DFT results

We ran HSE06 on SnPbGe3Si3 (Pm) (+1% isotropic strain within the (001) plane) and found that its calculated E_gap is 0.0 eV.